monoclinic IrInO4 [P2/c, monoclinic], (001) slab, 10.6 Å thick
functional: optB86b-vdW
remark: doubtful: it includes the strain energy of another functional's geometry
γ_surf: 1.5 J/m^2

rock-salt ScN, neutral N self-interstitial (N_i), cell size N_atoms = 32
functional: r²SCAN
remark: doubtful: a missing or small moment may come from starting with too little spin, or none
D(E) averaged from about 0.4 eV below to about 0.4 eV above EF: 0.153 states/eV per atom

monoclinic ordered GaSe0.5S0.5 [Pm, monoclinic], sheet, 1-layer
functional: PBEsol+D3(BJ)
directionally averaged hole effective mass (harmonic mean): 2.948 m0

At2Br [C2], sheet, 2 layers
functional: HSE06+D3(BJ)
CBM depth below vacuum: 4.9 eV

tetragonal LaY2In3 [P4/mmm, tetragonal], (110) slab, 10.6 Å thick
functional: r²SCAN
D(E) averaged from about 0.2 eV below to about 0.2 eV above EF: 0.674 states/eV per atom

monoclinic BaRhPdBi2 [P2_1/m, monoclinic]
functional: PBEsol
D(E) averaged from about 0.2 eV below to about 0.2 eV above EF: 0.617 states/eV per atom
Hill shear modulus: 25.11 GPa
Hill Young's modulus EH: 68.21 GPa
VRH Poisson's ratio: 0.358
aggregate compressional wave velocity VP: 3.341 km s⁻¹
transverse elastic wave velocity in the polycrystal: 1.570 km s⁻¹

monoclinic TiGeO4 [Cm, monoclinic]
functional: HSE06
computed widest gap in the density of states around EF: 4.260 eV
computed E_LUMO − E_HOMO: 4.260 eV

trigonal GaAl2PSb2 [P3m1, trigonal], S dopant on a P site (SP) (next to 3 Al and 1 Ga), 1 in every 6 substituted
functional: HSE06
computed widest gap in the density of states around EF: 0.265 eV
computed E_LUMO − E_HOMO: 0.000 eV

Ca3Ni4In4 [I-43m], (001) surface, 3.8 Å film
functional: r²SCAN
E_vac − EF: 4.4 eV

monoclinic B3PAsSb [Cm, monoclinic], (010) slab, 8.5 Å thick
functional: SCAN
CBM depth below vacuum: 4.8 eV

ScRu2P2 [I4/mmm]
functional: PBEsol
atomic volume: 14 Å^3/atom

2H-MoSSe [P6_3mc, hexagonal], sheet, 2L
functional: r²SCAN+D3(BJ)
computed lowest direct bandgap: 1.065 eV

Cd4SSe3 [Pm], neutral Cd interstitial, 32-atom cell
functional: r²SCAN
maximum atomic displacement in the host lattice: 0.354 Å

rhombohedral V2Pd2C [R-3m, rhombohedral], (10-11) slab, 7.3 Å thick
functional: HSE12s
D(E) averaged from about 0.2 eV below to about 0.2 eV above EF: 0.482 states/eV per atom

orthorhombic CaMgPd [Pnma, orthorhombic]
functional: r²SCAN
formation energy per atom: -0.6 eV per atom

tetragonal CdHg2ZnS4 [I-42m, tetragonal], (100) slab, 11.5 Å thick
functional: HSE06
CBM depth below vacuum: 5.2 eV

cubic K2MnH6 [Fm-3m, cubic], (110) slab, 5.7 Å thick
functional: PBEsol
max. atomic spin moment ms: 2.423 μB

cubic TiTaNbIr [F-43m, cubic], (110) slab, 6.7 Å thick
functional: LDA
D(E) averaged from about 0.2 eV below to about 0.2 eV above EF: 1.204 states/eV per atom

monoclinic ordered HfSe1.5Te0.5 [Pm, monoclinic], neutral O at an interstitial site (O_i), 24-atom simulation cell, with respect to the elemental phases
functional: N12
remark: doubtful: it includes the strain energy of another functional's geometry
formation enthalpy: -2.2 eV

PtPd5 [P-6m2]
functional: PBEsol
bulk modulus B0: 216 GPa

rhombohedral InGa4N2As3 [R3m, rhombohedral], (11-20) slab, 5.6 Å thick
functional: r²SCAN
remark: doubtful: the cell's symmetry or starting geometry may have kept it from a lower structure
computed lowest direct bandgap: 0.877 eV

Bi2Pt2O7 pyrochlore
functional: r²SCAN+rVV10
computed widest gap in the density of states around EF: 1.025 eV
computed E_LUMO − E_HOMO: 1.025 eV

tetragonal LaTa2Ir2 [I4/mmm, tetragonal], neutral La-site vacancy (VLa), cell size N_atoms = 25
functional: TM
D(E) averaged from about 0.4 eV below to about 0.4 eV above EF: 0.634 states/eV per atom

tetragonal Hf4PdGa [P4/mcc, tetragonal], Cd dopant on a Pd site (CdPd), 1 in every 4 substituted
functional: PBEsol+DMFT
maximum long-time d-shell magnetic moment in the paramagnetic phase: 0.019 μB
instantaneous d-shell moment (maximum over sites): 0.823 μB

ZrSHCl [R3m], sheet, 1 layer
functional: PET-OMat-S+D3(BJ) (machine-learned potential)
energy of cleavage: 0.4 J/m^2

orthorhombic ordered Sr0.5Ca1.5Ge [Pmc2_1, orthorhombic], (110) slab, 8.5 Å thick
functional: r²SCAN
CBM depth below vacuum: 2.2 eV

IrAsTe, (010) film, approximately 12 Å thick
functional: PBEsol
cell parameter a: 6.166 Å
b-axis lattice constant: 6.166 Å
average nearest-neighbour interatomic distance: 2.489 Å
vertical distance between the top and bottom atoms: 10.78 Å

PbZnS2 [P3m1], Se substituting for S (site 4 of 4), 1 in 16
functional: DD-r²SCANH
computed widest gap in the density of states around EF: 1.091 eV
computed E_LUMO − E_HOMO: 1.091 eV

tetragonal Mn5ZnGa2 [I4/mmm, tetragonal], (100) slab, 5.6 Å thick
functional: HSE12
computed band gap: 0.0 eV

tetragonal Nb8Rh [I4/mmm, tetragonal], (110) slab, 6.8 Å thick
functional: PBEsol
γ_surf: 2.7 J/m^2

monoclinic Sc8Ir4ZnIn [C2/m, monoclinic]
functional: PET-OMat-S (machine-learned potential)
atomic volume: 20 Å^3/atom

tetragonal NaHg2GaO4 [I-42m, tetragonal]
functional: MACE-MPA-0+D3(BJ) (machine-learned potential)
formation energy per atom: -1.2 eV per atom